Calculated properties

Calculations on In6S2Se2Te5 [No. 12] with r2SCAN+D3(BJ) yield a volume of 28.5 Å³ per atom.
Calculations on Nb3Si2 [No. 127] (under 15 GPa) with SCAN (remark: doubtful: the average over energy may be far from the value at the Fermi level itself, and can even change the other way) yield a density of states within about 0.2 eV of the Fermi level of 0.611 states/eV per atom.
With DFT-LDA, we obtain for CrNi3 [No. 47] ((001) plane strained biaxially by +0.5%) a volume of 10.2 Å³ per atom.
Calculations on YBO2Se [Cmc21] (+2.4% uniaxial strain along [010], other dimensions held) with HSE yield a mean distance to the nearest neighbour of 1.830 Å, a shortest distance from O to its first shell of neighbours of 1.323 Å and a longest distance from O to its first shell of neighbours of 1.389 Å.
Calculations on Fe2CoPtNi2 [No. 99] with DFT-LDA yield an orbital moment of the most magnetic element of 0.065 μB, a Poisson's ratio (Hill average) of 0.315, a longitudinal speed of sound in a polycrystal of 5.690 km/s, a transverse speed of sound in a polycrystal of 2.955 km/s and an elastic Debye temperature of 439.7 K.
Calculations on BeZnHg3Te5 [Pm] (-3% biaxial strain in the (001) plane) with r²SCAN yield an energy relative to the unstrained cell of 14.56 meV/atom and a mean in-plane stress, positive in tension of -2.500 GPa.
Calculations on CsBiCl6 [No. 166] with PET-MAD-S 1.6 (machine-learned potential) yield an elastic constant C11 of 24.06 GPa, an elastic constant C12 of 5.88 GPa, an elastic constant C13 of 0.55 GPa, an elastic constant C33 of 21.83 GPa and an elastic constant C44 of -2.89 GPa.
With PET-MAD-S 1.6 (machine-learned potential), we obtain for Hg2MgZnSe4 [No. 40] a volume of 27.0 Å³ per atom.
Calculations on Fe5Al4Ge [No. 123] with PBEsol+DMFT yield a largest lasting moment of a d shell in the paramagnet of 0.585 μB, a largest instantaneous moment of a d shell of 1.724 μB and a mass enhancement of the quasiparticles of 1.618.
With MGGAC, we obtain for Bi2Se3 [No. 166] (remark: doubtful: the average over energy may be far from the value at the Fermi level itself, and can even change the other way) a density of states within about 0.2 eV of the Fermi level of 0.169 states/eV per atom.
With vdW-DF-cx, we obtain for Al5N3As2 [I4/mmm] a calculated band gap of 0.00 eV.
Calculations on Co5CuTi6 [No. 65] with GGA-PBEsol yield a density of 6.927 g/cm³, a mean distance to the nearest neighbour of 2.541 Å, a lattice constant a of 4.166 Å, a lattice constant b of 12.51 Å, a lattice constant c of 5.939 Å and a mean distance from the Ti site to its 14 nearest neighbours of 2.728 Å.